Formula, Symmetry, System, Theory, Remark, net magnetization [μB per atom], expt.
ScCo2Sn, Fm-3m, at 5 GPa, OFR2, -, 0.26, ScCo2Sn (Fm-3m) at ambient pressure: saturation moment per atom = 0.255 μB (at 4.2 or 5 K)
NiAu, P4/nmm, at 2 GPa, DFT (r2SCAN), -, 0.34, -
orthorhombic Pd₂Co₃La, No. 65, -, r²SCAN+SOC, -, 0.84, -
orthorhombic VZr₂Si₂Ge, No. 65, -, DFT (r2SCAN), -, 0.19, -
monoclinic NiFe₂B₂, No. 10, -, PBEsol+SOC, -, 0.63, -
monoclinic Pd₃CoFe₂, No. 10, -, WC, -, 1.49, -
orthorhombic NiPtCoMn, No. 47, -0.75% biaxial strain in the (001) plane, hybrid DFT (HSE06), -, 1.88, -
orthorhombic manganese monosulfide (MnS), No. 36, on the lattice of MnSe, optB88-vdW+U+SOC, -, 0.00, -
cubic TlRuBa₂O₆, No. 225, -, v2-sregTM, not the ground state, 0.30, -
D019 Co₃W, -, -3% biaxial strain in the (10-10) plane, BEEF-vdW, -, 0.22, -
orthorhombic Fe₄AsP, No. 74, -, DFT (r2SCAN), not the ground state, 1.79, -
cubic RhMnTe, No. 216, -, DFT (LDA), -, 1.33, -
CrMn2Ga, Fm-3m, -, DFT (PBEsol), doubtful, 0.26, -
rhombohedral BiFeO3, R3c, -, LDA+U, -, 0.00, "BiFeO3 (perovskite): saturation moment per atom = 0.01 μB (in a saturating field, 5 K, weak ferromagnetism of canted antiferromagnet, epitaxial film, SQUID magnetometry)"
tetragonal Ir₃Fe, No. 123, +0.75% biaxial strain in the (001) plane, DFT (PBEsol), -, 0.00, -
trigonal Pt₂VS₃Se₃, No. 156, -, rVV10+SOC, -, 0.13, -